[DD-PBE0 on HSE06 geometries] bixbyite In2O3 in Ia-3, vacancy of O, charge +1, spin 1/2, about C1 symmetry (remark: probably depends on the cell's size): N↑ − N↓ summed over all In atoms = 0.49 electrons, N↑ − N↓ summed over all O atoms = 0.51 electrons